{"compound": "B2 ScMg", "space_group": "Pm-3m, cubic", "system": "(110) face, 7.6 Å thick film", "method": "WC", "calculated band gap [eV]": 0.00}
{"compound": "Janus PtSSe", "space_group": "P3m1", "method": "PET-OMat-S (machine-learned potential)", "remark": "doubtful: it includes the strain energy of another functional's geometry", "formation energy from the elements [eV per atom]": -0.34}
{"compound": "AlGa2As3", "space_group": "P3m1, trigonal", "method": "PET-OMat-S (machine-learned potential)", "formation energy from the elements [eV per atom]": -0.38}
{"compound": "ordered CaTe0.75Se0.25", "space_group": "Pm-3m, cubic", "system": "S substitutional on Se, 1/4 substitution", "method": "MACE-MPA-0 (machine-learned potential)", "substitution energy [eV]": 0.09}